Computed values

Calculations on Pt<sub>5</sub>ScSb (#123) with DFT (PBEsol) yield a lowest optical phonon at the zone centre (negative if imaginary) of 85.40 cm⁻¹.

Calculations on Ni<sub>4</sub>Ru<sub>3</sub>FeNb<sub>4</sub>Mg<sub>4</sub> (#215) with DFT (PBEsol) yield an energy of formation of -0.11 eV per atom.

Calculations on GaAlNa<sub>2</sub>SSe<sub>3</sub> (#1) (with the lattice vectors of Cu<sub>2</sub>AlGaSSe<sub>3</sub>) with AM05 yield a theoretical smallest direct gap of 2.605 eV.

With DFT (PBEsol), we obtain for Cu<sub>5</sub>Ge (#12) (under biaxial strain of -3.6% in the (100) plane, other dimensions fixed) a density of states within about 0.2 eV of the Fermi level of 0.283 states/eV per atom, an energy relative to the unstrained cell of 38.71 meV/atom and a mean in-plane stress, positive in tension of -15.64 GPa.

Calculations on strontium orthovanadate (#166) (+2% isotropic strain within the (10-10) plane) with DFT (PBEsol) yield a theoretical smallest direct gap of 3.731 eV. Experimentally, unstrained Sr3V2O8 (rhombohedral, R-3m) has an optical gap of 3.85 eV (fundamental absorption boundary, optical absorption).

Calculations on MnSeO4 (Cmcm) (-1.5% biaxial strain in the (001) plane) with DFT (r2SCAN) yield a largest spin moment on one atom of 4.556 μB, an energy relative to the unstrained cell of 2.633 meV/atom and a mean in-plane stress, positive in tension of -1.932 GPa. In the lab, unstrained MnSeO4 (α, NiSO4 type, Cmcm) shows an ordered moment of 4.76 μB (for Mn, 5 K, neutron diffraction).

Calculations on IGZO (#160) (-3% isotropic strain within the (11-20) plane) with GAM yield a volume of 12.1 Å³ per atom.

With DFT (r2SCAN), we obtain for PdNiSrSi (#186) a volume of 19.8 Å³ per atom.

With DFT (r2SCAN), we obtain for Zn5Ir6Al (Immm) a density of 15.45 g/cm³, a mean distance to the nearest neighbour of 2.586 Å, a lattice constant a of 4.240 Å, a lattice constant b of 6.008 Å, a lattice constant c of 12.72 Å and a mean distance from the Zn site to its first shell of neighbours of 2.725 Å.

With DFT (PBEsol), we obtain for In2Al3P4Sb (Imm2) (on the lattice of In2Al3As4Sb) a shear modulus (Hill average) of 34.56 GPa, a Young's modulus (Hill average) of 83.10 GPa, a Poisson's ratio (Hill average) of 0.203, a longitudinal speed of sound in a polycrystal of 5.122 km/s and a transverse speed of sound in a polycrystal of 3.128 km/s.

Calculations on PdPt<sub>2</sub>Fe (#47) (with the lattice vectors of FePt<sub>2</sub>Ni) with hybrid DFT (HSE06) yield a net moment of 1.11 μB per atom.

Calculations on Sr2Au2PAs (P-6m2) (+1.2% uniaxial strain along [11-20]) with DFT (PBEsol) yield an energy relative to the unstrained cell of 1.325 meV/atom and a uniaxial stress, positive in tension of 1.542 GPa.